| formula | space group | system | functional | remark | E_vac − E_VBM [eV] |
|---|---|---|---|---|---|
| monoclinic Ga4 In2 Se1 Te5 | No. 8 | sheet, 2-layer stack | HISS | doubtful | 5.58 |
| orthorhombic B1 Ga1 In1 Sb3 | No. 44 | (100) face, 4.1-Å-thick slab | DFT-HSE06 | - | 4.64 |
| tetragonal I4 Se1 Tl2 | No. 139 | (101) face, 17.6-Å-thick slab | DFT-r2SCAN | - | 5.49 |
| rhombohedral Al2 In3 N2 P3 | No. 160 | (11-20) face, 7.6-Å-thick slab | optB88-vdW | - | 5.49 |
| BiSF | - | O substituting for S in a sheet, 14.3% O | HSEsol | doubtful | 7.60 |
| hexagonal Ga2 S1 Te1 | No. 186 | sheet, 2-layer stack | r2SCAN+D3(BJ) | doubtful | 4.53 |
| P1 S4 Sc1 | - | neutral missing sulfur atom (VS) (site 2 of 4) in a sheet, supercell size: 36 atoms | r2SCAN+D3(BJ)-ATM | doubtful | 6.21 |
| monoclinic Cd1 S3 Se1 Zn3 | No. 8 | (010) face, 5.9-Å-thick slab | DFT (LDA) | - | 6.34 |